Simulation summary

Compound  Theory  Remark  Energy of the highest occupied state relative to the bulk valence-band top [eV]  Lowest unoccupied level minus the bulk CBM [eV]
(110) twin boundary in m-HfO2  r²SCAN  from thin grains and few k-points, so it can be tenths of an eV off; a lower structure may exist  0.05  0.24
(001) twin grain boundary of β-Ga2O3  GGA-PBEsol  from thin grains and few k-points, so it can be tenths of an eV off; the two grains' band edges are offset, which narrows the gap  -0.04  0.20
Σ5 (210)[001] symmetric tilt grain boundary in diamond-cubic C  r²SCAN  from thin grains and few k-points, so it can be tenths of an eV off  -0.15  -0.59
the (321) twin boundary in rutile SnO2  GGA-PBEsol  from thin grains and few k-points, so it can be tenths of an eV off  0.12  -0.18
the Σ65 (740)[001] symmetric tilt grain boundary in diamond-cubic Si  r²SCAN  from thin grains and few k-points, so it can be tenths of an eV off  0.00  0.08
Σ59 (553)[1-10] symmetric tilt grain boundary in rock-salt MgO  r²SCAN  from thin grains and few k-points, so it can be tenths of an eV off; the two grains' band edges are offset, which narrows the gap  0.70  -1.15
(-101) twin boundary in m-ZrO2  GGA-PBEsol  from thin grains and few k-points, so it can be tenths of an eV off  0.07  0.01
Σ3 (11-1)/(-1-15) asymmetric tilt boundary with a [1-10] tilt axis in diamond-structured Ge  r²SCAN  from thin grains and few k-points, so it can be tenths of an eV off; may depend on the cell's size  -0.17  -0.01
(10-11) twin boundary in corundum Al2O3  GGA-PBEsol  from thin grains and few k-points, so it can be tenths of an eV off; the two grains' band edges are offset, which narrows the gap; a lower structure may exist  0.37  -0.13
(311) twin boundary in rutile TiO2  r²SCAN  from thin grains and few k-points, so it can be tenths of an eV off; the two grains' band edges are offset, which narrows the gap; may depend on the cell's size  -0.13  0.09